Fe15Ni in Pm-3m, Cr_Fe defect (site 4 of 4), substituted fraction x = 1/30; PET-OMat-S (machine-learned potential); substitutional energy: 0.12 eV
betaII-Li2FeSiO4, Cu_Fe defect, substituted fraction x = 1/4; DFT (PBEsol); substitutional energy: -0.09 eV
Ag5In3 in Cmmm, Pt substituting for Ag (site 1 of 3), 1 in 20; r2SCAN+SOC (remark: doubtful: it includes the strain energy of another functional's geometry); substitutional energy: -0.56 eV
fergusonite LuTaO4 in C2/c, Zn_Ta defect, substituted fraction x = 1/4; DFT (PBEsol); substitutional energy: 11.10 eV
ordered Sn0.5Ge0.5S0.25Te0.75 in R3m, In_Sn defect (3-fold site), substituted fraction x = 1/8; DFT (PBEsol); substitutional energy: 0.07 eV
Pt9ZnIn2 in P4/mmm, Ga substituting for In, 1 in 4; r2SCAN+SOC (remark: doubtful: it includes the strain energy of another functional's geometry); substitutional energy: -0.02 eV
δ-Pd2Al3, Nb_Pd defect, substituted fraction x = 1/18; DFT-LDA (remark: doubtful: it includes the strain energy of another functional's geometry); substitutional energy: 3.75 eV
Pt2AuZn7 in P3m1, Co substituting for Pt (8-fold site), 1 in 6; r2SCAN+rVV10 (remark: doubtful); substitutional energy: 2.54 eV